Computed values

Within r2SCAN+rVV10, (ZnO)₀.₄₈(MgO)₀.₃₅₁(In₂O₃)₀.₁₇ glass (remark: a learned potential made the glass) is found to have a density (d) of 5.399 g/cm3, a Young's modulus (Y) of 108 GPa, an average cation CN of 4.67, an average bond distance of 2.050 Å and a formation energy per atom (E_form) of -1.97 eV per atom.
Within r²SCAN, Si₀.₆₂Al₀.₂₂B₀.₁₆O₁.₀₂₁N₀.₅₂₆ glass (remark: a learned potential made the glass) is found to have a DC dielectric constant of 5.99.
Within r2SCAN+rVV10, amorphous Si71C23O6 at 2.424 g/cm³ (remark: a learned potential made the glass) is found to have a Young's modulus (Y) of 145 GPa, an average bond distance of 2.118 Å, a formation energy per atom (E_form) of -0.00540 eV per atom and a pressure of -4.2 GPa.
glassy Zr₇₃Ni₂₂Cu₅ was studied in r²SCAN (remark: a learned potential made the glass), where its density (d) equals 6.961 g/cm3, its average coordination number equals 12.3, its average bond distance equals 3.047 Å and its formation energy per atom (E_form) equals -0.101 eV per atom.
(SiO₂)₀.₅₇₃(Al₂O₃)₀.₁₇(CaO)₀.₂₅₇ glass was studied in r²SCAN (remark: a learned potential made the glass), where its DC dielectric constant equals 7.17.
amorphous Co70B17Si13 was studied in r²SCAN (remark: a learned potential made the glass), where its density (d) equals 7.825 g/cm3, its average coordination number equals 12.0, its average bond distance equals 2.409 Å and its formation energy per atom (E_form) equals -0.0620 eV per atom.
Within a learned potential, (SiO₂)₀.₉(MgO)₀.₁ glass is found to have a mass per unit volume of 2.243 g/cm3, a number density of atoms of 67.41 atoms/nm³ and an average cation coordination of 4.033.
As₃₁Te₆₉ glass was studied in r2SCAN with HSE06's shift (remark: a learned potential made the glass), where its index of refraction at 1550 nm equals 4.605.